Computed values

[SCAN] Ir4GeSi3 (R3, rhombohedral) (remark: doubtful: it includes the strain energy of another functional's geometry): formation energy = -0.49 eV per atom
[rVV10] TeMoO6 (Pm, monoclinic): formation energy = -1.36 eV per atom
[MACE-MPA-0 (machine-learned potential)] HfNb3Si4 (Pmmn, orthorhombic): formation energy = -0.37 eV per atom
[PBEsol] MoNi (P4/mmm): formation energy = -0.01 eV per atom
[PET-OMat-S (machine-learned potential)] In5P3As2 (R3m, rhombohedral): formation energy = -0.23 eV per atom
[PBE+U] Li6Mn5O10 (P1, triclinic): formation energy = -2.10 eV per atom
[PBE] HgSbSe2 (P3m1, trigonal): formation energy = -0.01 eV per atom
[PBEsol] Sn4SSe7 (P3m1, trigonal) (remark: doubtful: it includes the strain energy of another functional's geometry): formation energy = -0.36 eV per atom
[PBE] Dy4NiAs (P4/mcc, tetragonal): formation energy = -0.55 eV per atom
[PBE] Ca3Mg3N4 (P2/m): formation energy = -0.66 eV per atom
[LDA] AlB5N6 (P-6m2, hexagonal): formation energy = -0.96 eV per atom
[LDA] MoReTe4 (P-6m2, hexagonal) (remark: doubtful: it includes the strain energy of another functional's geometry): formation energy = -0.05 eV per atom